* sulvanite (Cu<sub>3</sub>VS<sub>4</sub>): HSE06 (remark: the highest polar mode's) TO phonon frequency at Γ 463 cm^-1
* rock-salt lead telluride: BLYP (remark: negative for an imaginary frequency, so the structure is unstable in this method) TO phonon frequency at Γ -41.3 cm^-1; vs measured: zone-centre TO phonon 1 THz (low wavevector limit, neutron diffraction)